- TiSnSe4 (space group C2/m), (100) plane strained biaxially by +2.4%: rVV10 minimum optical phonon frequency ω_min at the Γ point (imaginary modes negative) -52.77 cm^-1
- RaSrBr4 (space group R-3m), +3% equibiaxial strain in (0001), other strain components zero: r2SCAN minimum optical phonon frequency ω_min at the Γ point (imaginary modes negative) 39.71 cm^-1, average ε∞ 2.956, orientationally averaged refractive index in the long-wavelength limit 1.719, birefringence (ne − no) 0.001
- Hf2SnSe4Te2 (space group P3m1): r2SCAN+D3(BJ) minimum optical phonon frequency ω_min at the Γ point (imaginary modes negative) 15.25 cm^-1
- CaLaNiCu (space group Amm2): PBEsol minimum optical phonon frequency ω_min at the Γ point (imaginary modes negative) 85.83 cm^-1
- anti-CdI2-type Ti2O: SevenNet-l3i5 (machine-learned potential) minimum optical phonon frequency ω_min at the Γ point (imaginary modes negative) 185.3 cm^-1
- Nb5Fe (space group P4/mmm), (001) plane strained biaxially by -0.8%: HSE06 minimum optical phonon frequency ω_min at the Γ point (imaginary modes negative) 31.47 cm^-1
- Zn2SeTe (space group P4/mmm): PET-OMat-S (machine-learned potential) minimum optical phonon frequency ω_min at the Γ point (imaginary modes negative) -83.26 cm^-1
- γ-CuTi-type TiAg, +0.8% uniaxial deformation along [110]: HSE06 minimum optical phonon frequency ω_min at the Γ point (imaginary modes negative) 86.84 cm^-1
- Mg2Sc2MoWO8 (space group C2/m), external pressure of 10 GPa: r2SCAN (remark: not the ground state) minimum optical phonon frequency ω_min at the Γ point (imaginary modes negative) -296.6 cm^-1
- ZrNbMo2Ge2 (space group P4mm): HSE06 minimum optical phonon frequency ω_min at the Γ point (imaginary modes negative) 109.0 cm^-1
- RuRh2Pt (space group I-4m2): LDA minimum optical phonon frequency ω_min at the Γ point (imaginary modes negative) 172.9 cm^-1
- SnSTe (space group P6_3mc), -1% uniaxial deformation along [1-100]: rVV10 minimum optical phonon frequency ω_min at the Γ point (imaginary modes negative) 23.86 cm^-1